[PET-OMAD-S (machine-learned potential)] Tl₃Ge in P6₃/mmc: E_form = 0.16 eV/atom
[DFT-PBEsol] ordered FeSe₀.₅Te₀.₅ in Pmmn: electronic DOS in a window of about ±0.2 eV centered on the Fermi energy = 0.990 states/eV per atom, spin polarisation of the electronic states near the Fermi level = -22.54 %, highest spin moment of any atom = 1.612 μB
[DFT (r2SCAN)] BaPbZrHfO₆ in P4mm, P = 5 GPa: calculated lowest direct bandgap = 4.138 eV
[LAK] PbGe5 in C2/m, +3% uniaxial strain along [100], other dimensions held: electronic DOS in a window of about ±0.4 eV centered on the Fermi energy = 0.174 states/eV per atom
[DFT-PBE] La₆CoHg₂₂ in Fm3̄m: net spin moment = 0.04 μ_B/atom
[DFT-PBEsol] La₃Ti₂FeO₉ in P4/mmm: calculated energy band gap = 0.00 eV
[GFN1-xTB (tight binding)] AlB3N2P2 in P3m1, +1.2% biaxial strain in the (0001) plane: electronic DOS in a window of about ±0.2 eV centered on the Fermi energy = 0.171 states/eV per atom, strain energy = 5.916 meV per atom, mean in-plane stress (negative in compression) = 6.858 GPa
[DFT-PBE] ReO3-type WO₃, +2.4% axial strain in the [111] direction (remark: without LO-TO splitting): maximum zone-center phonon frequency (no LO-TO splitting) = 569 cm-1
[DFT-PBEsol] HfCu in R3̄m: E_form = 0.18 eV/atom
[DFT-PBEsol] ordered Ge₀.₇₅Si₀.₂₅ in C2/m: shortest Si–neighbor distance in the first coordination shell = 2.387 Å, maximum first-shell Si–neighbour separation r_max = 2.429 Å
[DFT-PBE] TaCoNiAl in P4mm: cell volume per atom = 13.0 Å³ per atom
[SevenNet-0 (machine-learned potential)] Sr2SnPbO6 in I4/m: cell volume per atom = 14.6 Å³ per atom
[DFT-PBE] ordered Hg₀.₂Cd₀.₈Te in I4̄, lattice fixed to that of HgZn₄Te₅: orientationally averaged effective hole mass (harmonic average) = 0.155 m_e
[PET-OMat-S+D3(BJ) (machine-learned potential)] WMoSSe3 in Cm: modulus of rigidity (Hill average) = 35.54 GPa, polycrystalline Young's modulus (Hill) = 87.74 GPa, Hill-averaged Poisson ratio = 0.234
[DFT-PBE] Ti₂P₄Se in P6̄m2: E_form = -0.10 eV/atom
[DFT-PBEsol] Cs₂CuAsBr₆ in P4/mmm: cell volume per atom = 29.7 Å³ per atom
[DFT (LDA)] ZrMoN₂ in P6̄m2, under biaxial strain of +2% in the (0001) plane: electronic DOS in a window of about ±0.2 eV centered on the Fermi energy = 0.278 states/eV per atom, Fermi velocity averaged over the Fermi surface = 2.359 10⁵ m/s
[PBE+D3(BJ)] InSbSeTe₂ in C2/m: electronic DOS in a window of about ±0.2 eV centered on the Fermi energy = 0.271 states/eV per atom
[DFT-PBEsol] hexagonal Li₃P, under biaxial strain of +3% in the (0001) plane: lowest zone-center optical phonon frequency (negative if imaginary) = 119.2 cm-1
[DFT-PBEsol] V₂CO in R3̄m: lattice parameter along the a axis = 2.925 Å, lattice parameter c = 14.59 Å, ρ_calc = 5.985 g cm⁻³, average distance from each atom to its closest neighbor = 2.033 Å, shortest O–neighbor distance in the first coordination shell = 2.193 Å, maximum first-shell O–neighbour separation r_max = 2.193 Å
[DFT-PBE] Nb₂C in Fd3̄m: electronic DOS in a window of about ±0.4 eV centered on the Fermi energy = 0.723 states/eV per atom
[SevenNet-0 (machine-learned potential)] Pb2RuSnO6 in P4/mmm (remark: without LO-TO splitting): maximum zone-center phonon frequency (no LO-TO splitting) = 721 cm-1
[SevenNet-l3i5 (machine-learned potential)] K₄ZnP₂ in R3̄m, under biaxial strain of +0.5% in the (0001) plane: strain energy = 0.225 meV per atom, mean in-plane stress (negative in compression) = 0.201 GPa
[HSE06@PBE] In₂BAlN₄ in I4̄: calculated lowest direct bandgap = 2.603 eV
[DFT (r2SCAN)] Rb₂LiVS₄ in Fddd, lattice fixed to that of Cs₂LiVS₄: orientationally averaged effective hole mass (harmonic average) = 2.219 m_e
[DFT-PBE] GeSb2Te4, sheet: electron affinity χ = 4.15 eV
[DFT-PBEsol] Ti2IrCo2Al in Amm2, -0.75% biaxial strain in the (100) plane: lattice parameter along the a axis = 3.893 Å, unit cell dimension b = 3.734 Å, lattice parameter c = 10.76 Å, ρ_calc = 9.190 g cm⁻³, average distance from each atom to its closest neighbor = 2.517 Å, shortest Al–neighbor distance in the first coordination shell = 2.596 Å
[PET-OMat-S (machine-learned potential)] NiFe in P4/mmm: cell volume per atom = 11.2 Å³ per atom
[DFT (r2SCAN)] palmierite-type Sr₃P₂O₈ (remark: doubtful: it includes the strain energy of another functional's geometry): E_form = -3.21 eV/atom; vs experiment: formation enthalpy = -985.4 kcal/mol (298 K)
[PET-MAD-S 1.6 (machine-learned potential)] ordered W₀.₅Mo₀.₅O₃ in P4/nmm (remark: without LO-TO splitting): maximum zone-center phonon frequency (no LO-TO splitting) = 1023 cm-1
[rev-vdW-DF2] Nb₃SnS₈ in P4̄m2 (remark: doubtful): electronic DOS in a window of about ±0.4 eV centered on the Fermi energy = 0.706 states/eV per atom
[RPBE] CoIr₃Sn₄ in R3: calculated energy band gap = 0.00 eV